Within HSE06 ΔSCF on r²SCAN+rVV10 geometries, a C atom (bonded to 2 H and 2 C; one of 2 alike) of intact adsorbed BuNH2 on a-Si<sub>3</sub>N<sub>4</sub> with 4.3 NH<sub>2</sub>/nm² and 4.3 NH/nm² (areal coverage of 0.86 per square nanometer) (remark: not checked against measurements; one small patch, and a learned potential made the glass; the surface is metastable, as it has a lower form; a bond of the surface opens) is found to have a core-level C 1s binding-energy shift (relative to C bonded to 2 H and 2 C in gaseous BuNH2, 1.52 and 1.52 Å from its heavy neighbours) of -0.50 eV.
Within r²SCAN, an O atom (bonded to 1 In, 1 Ga and 2 Zn; 3.41 Å from the defect) at interstitial H (charge -1; as a hydroxyl; nearest metals Zn at 2.6 Å, Zn at 2.6 Å, Ga at 2.6 Å, Ga at 2.6 Å and In at 2.9 Å) in In-Ga-Zn oxide (amorphous, 1:1:2 metal atomic ratio) (remark: not checked against measurements; a learned potential made the glass; metals trap two of the electrons, and in HSE06 such forms are almost never as stable as charge +1; includes a lasting rearrangement of the glass; without the cell's charged background, about 0.2 eV higher per unit of positive charge; with the core hole its sign may differ) is found to have an initial-state O 1s core-level binding energy shift relative to the O average in the defect-free film of -0.19 eV and an initial-state O 1s core-level binding energy shift relative to the same atom in the defect-free structure of -0.09 eV.